Compound & Symmetry & Method & Result \\
\hline
NaLiCu2S2 & Imm2 & DFT-HSE06 & ω_max(Γ) of the simulation cell 342.8 cm^-1; energy relative to the composition-weighted average of NaCuS and LiCuS in their P63/mmc forms 15.49 meV atom⁻¹ \\
MoO2F2 & Pmc21 & rVV10 & ω_max(Γ) of the simulation cell 976.8 cm^-1 \\
K2PdCl3Br & Amm2 & DFT-HSE06 & ω_max(Γ) of the simulation cell 326.6 cm^-1 \\
GeS2 & P42/mnm & DFT (LDA) & ω_max(Γ) of the simulation cell 384.6 cm^-1 \\
Cs2Pt3Se4 & Fmmm & DFT-HSE06 & ω_max(Γ) of the simulation cell 240.8 cm^-1 \\
Bi3SbTe6 & Pm & r²SCAN+D3(BJ) & ω_max(Γ) of the simulation cell 156.1 cm^-1; energy relative to the composition-weighted average of Sb2Te3 and Bi2Te3 in their R-3m forms 1.624 meV atom⁻¹ \\
TiTaGe2As2 & P4mm & PET-MAD-S 1.6 (machine-learned potential) & ω_max(Γ) of the simulation cell 286.5 cm^-1 \\
Ba2HfZrSi2O10 & P-1 & DFT-PBEsol & ω_max(Γ) of the simulation cell 919.4 cm^-1 \\
SrMg2BiSb & Cmcm & DFT-PBEsol & ω_max(Γ) of the simulation cell 292.5 cm^-1 \\
Al3InN2PAs & P1 & CHGNet 0.3.0 (machine-learned potential) & ω_max(Γ) of the simulation cell 421.4 cm^-1; energy relative to the composition-weighted average of In4N2PAs and Al4N2PAs in their I-4 forms -36.96 meV atom⁻¹ \\
RbCs4F5 & C2/m & DFT-r2SCAN & ω_max(Γ) of the simulation cell 208.4 cm^-1 \\
K4SnGeSe2Te2 & Pm & DFT-HSE06 & ω_max(Γ) of the simulation cell 252.8 cm^-1; energy relative to the composition-weighted average of K2SnSeTe and K2GeSeTe in their P21/m forms -1.272 meV atom⁻¹ \\